Simulation summary

At the r2SCAN molecular dynamics level, the recoil ejection of O from the surface of O/W(110) at a coverage of 3.5 atoms/nm² (7.79 eV O recoil perpendicular to and away from the surface, outermost site, 3 O–W surface bonds, cell area 0.85 nm², 0 K, one run) shows an elevation of O relative to its starting height at an elapsed time of 5.76 fs of 0.54 Å, an elevation of O relative to its starting height at an elapsed time of 12.8 fs of 1.06 Å, an elevation of O relative to its starting height at an elapsed time of 22.95 fs of 1.58 Å, an elevation of O relative to its starting height at an elapsed time of 34.67 fs of 2.02 Å, an elevation of O relative to its starting height at an elapsed time of 52.25 fs of 2.53 Å and an elevation of O relative to its starting height at an elapsed time of 73.25 fs of 3.03 Å.

At the r2SCAN molecular dynamics level, the recoil ejection of O from the surface of pristine MgO(100) (11.16 eV O recoil perpendicular to and away from the surface, outermost site, 5 O–Mg surface bonds, cell area 1.41 nm², 0 K, one run) shows an elevation of O relative to its starting height at an elapsed time of 49.08 fs of 3.55 Å and an elevation of O relative to its starting height at an elapsed time of 60.08 fs of 4.00 Å.

According to r2SCAN molecular dynamics, the recoil ejection of O from the surface of initially bare TiN(100), then modified (N replaced by 2 O: 5.6 per nm²) (O atom 0.02 Å below the topmost atom, with 2 O-Ti bonds to the surface, 11.93 eV recoil along the outward surface normal, 0.71 nm² cell, 0 K, single trajectory) has an elevation of O relative to its starting height at an elapsed time of 43.87 fs of 3.55 Å, an elevation of O relative to its starting height at an elapsed time of 53.8 fs of 4.06 Å and an elevation of O relative to its starting height at an elapsed time of 64.36 fs of 4.55 Å.

At the r2SCAN molecular dynamics level, the recoil ejection of O from the surface of fluorinated monoclinic HfO2(001), with 7.6 bridging F per nm² (O atom 1.71 Å below the topmost atom, with 3 O-Hf bonds to the surface, 12.16 eV recoil along the outward surface normal, 1.06 nm² cell, 0 K, single trajectory) shows an elevation of O relative to its starting height at an elapsed time of 4.51 fs of 0.54 Å, an elevation of O relative to its starting height at an elapsed time of 9.29 fs of 1.07 Å, an elevation of O relative to its starting height at an elapsed time of 13.69 fs of 1.52 Å, an elevation of O relative to its starting height at an elapsed time of 19.94 fs of 2.05 Å, an elevation of O relative to its starting height at an elapsed time of 27.4 fs of 2.58 Å and an elevation of O relative to its starting height at an elapsed time of 34.73 fs of 3.02 Å.